bare amorphous Al2O3, reacted HCl (split into Cl (on Al) and H (on O)), coverage 0.90 per nm² by r2SCAN on r2SCAN+rVV10 geometries (remark: one small patch, and a learned potential made the glass; other products may be lower) → vacuum-level shift upon adsorption (vs. the adsorbate-free surface) 0.19 eV
dried non-crystalline SiO2 with strained, surface-exposed Si and free OH at an areal density of 1.4 nm⁻², reacted GaMe3 (split into C2H6Ga (on O) and CH3 (on Si)), coverage 0.69 per nm² by r2SCAN on r2SCAN+rVV10 geometries (remark: one small patch, and a learned potential made the glass; the surface is metastable, as it has a lower form; other products may be lower) → vacuum-level shift upon adsorption (vs. the adsorbate-free surface) -0.61 eV
H–Si(100)(2×1) with one Si–H bond per dimer atom, reacted C2H4 (turned into C2H5 (with H from the slab, on Si)), coverage 0.85 per nm² by r2SCAN on r2SCAN+rVV10 geometries (remark: other products may be lower) → vacuum-level shift upon adsorption (vs. the adsorbate-free surface) -0.21 eV
amorphous Si3N4 (NH2: 4.3 nm⁻², NH: 4.3 nm⁻²), intact adsorbed BF3, coverage 0.86 per nm² by r2SCAN on r2SCAN+rVV10 geometries (remark: one small patch, and a learned potential made the glass; the surface is metastable, as it has a lower form) → vacuum-level shift upon adsorption (vs. the adsorbate-free surface) 0.91 eV
monoclinic HfO2(-111) hydroxylated to 2.3 bridged and 2.3 terminal OH groups/nm², intact adsorbed PH3, coverage 0.76 per nm² by r2SCAN on r2SCAN+rVV10 geometries → vacuum-level shift upon adsorption (vs. the adsorbate-free surface) -0.35 eV
bare AlN(10-10), reacted EtOH (split into C2H5O (on Al) and H (on N)), coverage 1.08 per nm² by r2SCAN on r2SCAN+rVV10 geometries (remark: other products may be lower) → vacuum-level shift upon adsorption (vs. the adsorbate-free surface) -0.20 eV
a-InGaZnO4 (6.9 OH/nm²), reacted F2 (split into F (on Ga and Zn) and F (on Ga)), coverage 0.86 per nm² by r2SCAN on r2SCAN+rVV10 geometries (remark: one small patch, and a learned potential made the glass; the surface is metastable, as it has a lower form; other products may be lower) → vacuum-level shift upon adsorption (vs. the adsorbate-free surface) 0.45 eV
hydroxylated w-ZnO(0001) with a bridging OH coverage of 5.6 nm⁻², reacted BCl3 (split into BCl (on O) and 2 × Cl (on Zn)), coverage 0.92 per nm² by r2SCAN on r2SCAN+rVV10 geometries (remark: the slab has an unscreened polarization field; other products may be lower) → vacuum-level shift upon adsorption (vs. the adsorbate-free surface) 1.97 eV